Computed values

* SrMgGe (No. 62), phosphorus substituting for germanium, 1 in 8: MACE-MPA-0 (machine-learned potential) substitution energy -0.74 eV
* B-Ta₂O₅, bismuth substituting for tantalum, 1 in 8: GGA-PBEsol substitution energy 7.74 eV